DFT results

Task: estimate the r2SCAN meta-GGA result for Ba2HgWO6 (C2/m).
Answer: electrons per atom (filled shells, O 2p) 5.1 and band centre from the valence band top (filled shells, O 2p) -2.25 eV

Task: estimate the r2SCAN meta-GGA result for ZnIn5Ga (C2/c).
Answer: electrons per atom (filled shells, Ga 4s) 1.4, band centre from the Fermi level (filled shells, Ga 4s) -5.47 eV, electrons per atom (filled shells, Ga 4p) 2.1 and band centre from the Fermi level (filled shells, Ga 4p) -3.31 eV

Q: What does r2SCAN+rVV10 give for C24H24CoN6O4 (P-1)?
A: The electrons per atom (filled shells, C 2p) is 2.6, the band centre from the valence band top (filled shells, C 2p) is -6.00 eV, the electrons per atom (filled shells, O 2p) is 4.7 and the band centre from the valence band top (filled shells, O 2p) is -4.38 eV.

Task: estimate the r2SCAN meta-GGA result for K4LiCu3F12 (Im-3m).
Answer: electrons per atom (filled shells, K 3p) 6.0, band centre from the valence band top (filled shells, K 3p) -11.53 eV, electrons per atom (filled shells, Cu 3d) 9.0, band centre from the valence band top (filled shells, Cu 3d) -3.07 eV, electrons per atom (filled shells, F 2p) 5.7 and band centre from the valence band top (filled shells, F 2p) -3.75 eV

Q: What does r2SCAN meta-GGA give for YTiNbO6 (P-31c)?
A: The electrons per atom (filled shells, Y 4d) is 1.0, the band centre from the valence band top (filled shells, Y 4d) is -2.63 eV, the electrons per atom (filled shells, Ti 3d) is 1.9, the band centre from the valence band top (filled shells, Ti 3d) is -2.90 eV, the electrons per atom (filled shells, Nb 4d) is 2.5 and the band centre from the valence band top (filled shells, Nb 4d) is -3.49 eV.

Q: What does r2SCAN+rVV10 give for Ca2Sc2Bi2P (I4/mmm)?
A: The electrons per atom (filled shells, P 3p) is 4.3 and the band centre from the Fermi level (filled shells, P 3p) is -3.99 eV.

Task: estimate the r2SCAN+rVV10 result for GeTe3 (Pmm2).
Answer: electrons per atom (filled shells, Ge 4s) 1.9, band centre from the Fermi level (filled shells, Ge 4s) -7.70 eV, electrons per atom (filled shells, Ge 4p) 2.2, band centre from the Fermi level (filled shells, Ge 4p) -3.58 eV, electrons per atom (filled shells, Te 5s) 1.9 and band centre from the Fermi level (filled shells, Te 5s) -11.64 eV

Task: estimate the r2SCAN meta-GGA result for Ba2HfZrN4 (P4mm).
Answer: electrons per atom (filled shells, Ba 5p) 5.9, band centre from the valence band top (filled shells, Ba 5p) -12.24 eV, electrons per atom (filled shells, Hf 5d) 2.2, band centre from the valence band top (filled shells, Hf 5d) -2.68 eV, electrons per atom (filled shells, Zr 4d) 2.3 and band centre from the valence band top (filled shells, Zr 4d) -2.66 eV

Q: What does r2SCAN meta-GGA give for La6Rh2N (P21/c)?
A: The electrons per atom (filled shells, La 5d) is 2.0, the band centre from the Fermi level (filled shells, La 5d) is -1.71 eV, the electrons per atom (filled shells, La 4f) is 0.2, the band centre from the Fermi level (filled shells, La 4f) is -1.87 eV, the electrons per atom (filled shells, Rh 4d) is 8.3 and the band centre from the Fermi level (filled shells, Rh 4d) is -2.57 eV.

Q: What does r2SCAN meta-GGA give for LaPtZn2Si (Imm2)?
A: The electrons per atom (filled shells, La 5d) is 2.5, the band centre from the Fermi level (filled shells, La 5d) is -2.37 eV, the electrons per atom (filled shells, La 4f) is 0.2, the band centre from the Fermi level (filled shells, La 4f) is -1.93 eV, the electrons per atom (filled shells, Pt 5d) is 9.1 and the band centre from the Fermi level (filled shells, Pt 5d) is -3.42 eV.

Q: What does r2SCAN meta-GGA give for MgGaGe (R-3m)?
A: The electrons per atom (filled shells, Ga 4s) is 1.4, the band centre from the Fermi level (filled shells, Ga 4s) is -5.89 eV, the electrons per atom (filled shells, Ga 4p) is 1.9, the band centre from the Fermi level (filled shells, Ga 4p) is -4.52 eV, the electrons per atom (filled shells, Ge 4s) is 1.5 and the band centre from the Fermi level (filled shells, Ge 4s) is -8.97 eV.

Task: estimate the r2SCAN meta-GGA result for K2SnCl2F4 (I4/mmm).
Answer: electrons per atom (filled shells, K 3p) 6.0, band centre from the valence band top (filled shells, K 3p) -10.00 eV, electrons per atom (filled shells, Sn 5s) 0.7, band centre from the valence band top (filled shells, Sn 5s) -5.64 eV, electrons per atom (filled shells, Sn 5p) 0.8 and band centre from the valence band top (filled shells, Sn 5p) -3.03 eV